tetragonal intermetallic Mg2PdIn8 in P4/mmm by r²SCAN -> imaginary part of the dielectric constant due to interband transitions at 0.5 eV 192, imaginary part of the dielectric constant due to interband transitions at 0.75 eV 106, imaginary part of the dielectric constant due to interband transitions at 1 eV 55, imaginary part of the dielectric constant due to interband transitions at 1.25 eV 48, imaginary part of the dielectric constant due to interband transitions at 1.5 eV 41, imaginary part of the dielectric constant due to interband transitions at 2 eV 19
rhombohedral intermetallic Y2Rh3Pt in R-3m by r²SCAN -> imaginary part of the dielectric constant due to interband transitions at 0.5 eV 75, imaginary part of the dielectric constant due to interband transitions at 0.75 eV 58, imaginary part of the dielectric constant due to interband transitions at 1 eV 54, imaginary part of the dielectric constant due to interband transitions at 1.25 eV 44, imaginary part of the dielectric constant due to interband transitions at 1.5 eV 39, imaginary part of the dielectric constant due to interband transitions at 2 eV 26
TiPdPtZn in F-43m by r²SCAN -> imaginary part of the dielectric constant due to interband transitions at 3 eV 14, imaginary part of the dielectric constant due to interband transitions at 5 eV 9.1
trigonal Li3CmAs2 in P-3m1 by r²SCAN -> imaginary part of the dielectric constant due to interband transitions at 3 eV 9.7, imaginary part of the dielectric constant due to interband transitions at 5 eV 9.9
orthorhombic intermetallic ScPd5Pt6 in Immm by r²SCAN -> imaginary part of the dielectric constant due to interband transitions at 0.5 eV 135, imaginary part of the dielectric constant due to interband transitions at 0.75 eV 82, imaginary part of the dielectric constant due to interband transitions at 1 eV 58, imaginary part of the dielectric constant due to interband transitions at 1.25 eV 47, imaginary part of the dielectric constant due to interband transitions at 1.5 eV 35, imaginary part of the dielectric constant due to interband transitions at 2 eV 20
PtAu3 in I4/mmm by r²SCAN -> imaginary part of the dielectric constant due to interband transitions at 3 eV 9.9, imaginary part of the dielectric constant due to interband transitions at 5 eV 4.9
tetragonal ZrNbO4 (zirconium niobium oxide) in I41md by r²SCAN -> imaginary part of the dielectric constant due to interband transitions at 0.5 eV 32, imaginary part of the dielectric constant due to interband transitions at 0.75 eV 15, imaginary part of the dielectric constant due to interband transitions at 1 eV 4.8, imaginary part of the dielectric constant due to interband transitions at 1.25 eV 4.1, imaginary part of the dielectric constant due to interband transitions at 1.5 eV 1.8, imaginary part of the dielectric constant due to interband transitions at 2 eV 1.5
Mg8CuZn2 in C2/m by r²SCAN -> imaginary part of the dielectric constant due to interband transitions at 3 eV 5.0, imaginary part of the dielectric constant due to interband transitions at 5 eV 1.3
orthorhombic Fe2RuGe (iron ruthenium germanide) in Pmmm by r²SCAN -> imaginary part of the dielectric constant due to interband transitions at 0.5 eV 33, imaginary part of the dielectric constant due to interband transitions at 0.75 eV 35, imaginary part of the dielectric constant due to interband transitions at 1 eV 44, imaginary part of the dielectric constant due to interband transitions at 1.25 eV 35, imaginary part of the dielectric constant due to interband transitions at 1.5 eV 32, imaginary part of the dielectric constant due to interband transitions at 2 eV 26
orthorhombic Y2ZnSb (yttrium zinc antimonide) in Amm2 by r2SCAN+rVV10 -> imaginary part of the dielectric constant due to interband transitions at 3 eV 13, imaginary part of the dielectric constant due to interband transitions at 5 eV 9.1
rhombohedral intermetallic Sr2CaPt7Al2 in R-3m by r²SCAN -> imaginary part of the dielectric constant due to interband transitions at 0.5 eV 73, imaginary part of the dielectric constant due to interband transitions at 0.75 eV 56, imaginary part of the dielectric constant due to interband transitions at 1 eV 42, imaginary part of the dielectric constant due to interband transitions at 1.25 eV 42, imaginary part of the dielectric constant due to interband transitions at 1.5 eV 27, imaginary part of the dielectric constant due to interband transitions at 2 eV 17
monoclinic La3CoGe (lanthanum cobalt germanide) in P21/m by r²SCAN -> imaginary part of the dielectric constant due to interband transitions at 3 eV 15, imaginary part of the dielectric constant due to interband transitions at 5 eV 6.8